Simulation summary

DFT (LDA) gives Pd4Se3O in I-42m an excess enthalpy over a mechanical mixture of P42/mmc PdO and P42/mmc PdSe of 83.62 meV/atom.